First-principles data

1. K4SnPbSe2Te2 (space group Pm): LDA (remark: doubtful: it includes the strain energy of another functional's geometry) mixing energy relative to K2PbSeTe and K2SnSeTe in the P21/m structure 0.893 meV per atom